r2SCAN shifted to the HSE06 gap run on Ba(NO3)Cl in Pnma finished: n_a(589 nm) = 1.84, n_b(589 nm) = 1.83, n (E ∥ c, λ = 589 nm) = 1.65
DFT (r2SCAN) run on Ti4AuGeC2 in P-6m2, No. 187 finished: ε_2 at 0.5 eV excluding the intraband (Drude) term = 44, ε_2 at 0.75 eV excluding the intraband (Drude) term = 50, ε_2 at 1 eV excluding the intraband (Drude) term = 55, ε_2 at 1.25 eV excluding the intraband (Drude) term = 32, ε_2 at 1.5 eV excluding the intraband (Drude) term = 24, ε_2 at 2 eV excluding the intraband (Drude) term = 17